crystal & symmetry & method & remark & magnetization M [μ_B/atom] \\
\hline
CrSiTeO₇ & P2₁ & r2SCAN+rVV10 & the magnetic order is undecided & 0.20 \\
Ta₂RuAu & Pmm2 & r²SCAN & - & 0.00 \\